Computed values

When a P6₃/m Si₃N₄ (101̄0)/Fm3̄m Rb₂Te (111) stack is calculated with r²SCAN+rVV10 with HSE06 band edges, the ΔE_v (Si₃N₄ relative to Rb₂Te) is -1.93 eV and the ΔE_c (Si₃N₄ relative to Rb₂Te) is 1.34 eV.
We ran r²SCAN+rVV10 with HSE06 band edges on a Fd3̄m MgIn₂S₄ (100)/Fd3̄m Si (100) stack and found that its ΔE_v (MgIn₂S₄ relative to Si) is -1.40 eV and its ΔE_c (MgIn₂S₄ relative to Si) is 0.206 eV.
We ran r²SCAN+rVV10 with HSE06 band edges on a P4/nmm PrSF (001)/Pbcn Rh₂S₃ (100) stack (remark: 4f levels left out) and found that its ΔE_v (PrSF relative to Rh₂S₃) is -1.38 eV and its ΔE_c (PrSF relative to Rh₂S₃) is -0.452 eV.
We ran r²SCAN+rVV10 with HSE06 band edges on a Pnma LaLuO₃ (001)/Pm3̄m BaSnO₃ (110) stack, fit 2 and found that its ΔE_v (LaLuO₃ relative to BaSnO₃) is 0.687 eV and its ΔE_c (LaLuO₃ relative to BaSnO₃) is 4.66 eV.
We ran r²SCAN+rVV10 with HSE06 band edges on a Cmc2₁ Sr₂Nb₂O₇ (010)/F4̄3m BeTe (110) stack and found that its ΔE_v (Sr₂Nb₂O₇ relative to BeTe) is -3.91 eV and its ΔE_c (Sr₂Nb₂O₇ relative to BeTe) is -2.24 eV.
We ran r²SCAN+rVV10 with HSE06 band edges on a P6₃/m Sr₃GaN₃ (101̄1)/I4̄2d AgAlTe₂ (101) stack and found that its ΔE_v (Sr₃GaN₃ relative to AgAlTe₂) is 0.130 eV and its ΔE_c (Sr₃GaN₃ relative to AgAlTe₂) is -0.411 eV.
When a Pbcm CaNb₂O₄ (100)/F4̄3m InP (100) stack is calculated with r²SCAN+rVV10 with HSE06 band edges, the ΔE_v (CaNb₂O₄ relative to InP) is 0.749 eV and the ΔE_c (CaNb₂O₄ relative to InP) is 1.46 eV.
When a Fm3̄m ZrO₂ (111)/P4₂/mnm TiO₂ (100) stack is calculated with r²SCAN+rVV10 with HSE06 band edges, the ΔE_v (ZrO₂ relative to TiO₂) is -0.348 eV and the ΔE_c (ZrO₂ relative to TiO₂) is 1.27 eV.